{"formula": "a-HfO2-coated MoS2 monolayer", "case": "added Cl atom (bonded to 3 Mo at 2.45 to 2.46 Å; 1.5 Å into the monolayer MoS2 from the interface) at Cl on S's site with added H (charge +2; 0.6 Å into the monolayer MoS2 from the interface) in a stack", "xc": "HSE06 on HSE06+D3(BJ) geometries", "remark": "one small model of the interface", "ground-state intrinsic atomic orbital (IAO) charge on the chlorine atom [e]": -0.06}